Computed values

Calculations on the initial uptake of RuO4 after the inhibitor CF3COOH (100 Pa; a full layer wherever it stays) on clean TiN(100) vs. amorphous Si₃N₄ (4.3 NH₂/nm², 4.3 NH/nm²) (partial pressure of the precursor: 10 Pa) with transition-state theory on r²SCAN+rVV10 (no better than guessing on published processes) (remark: this method missed its lab check on sticking probabilities; first steps on ideal surfaces, not a film's selectivity; one patch of a glass that a learned potential made; the limits are for a further step that takes 1 s or no time; the slab has a lower form; this approach missed its lab check on selectivity; uptake on Si3N4 is rough; uptake on TiN(100) is rough) yield a lower limit of log10 of the uptake rate on TiN(100) over that on Si3N4 (350 °C) of 12.5 and a upper limit of log10 of the uptake rate on TiN(100) over that on Si3N4 (350 °C) of 14.1.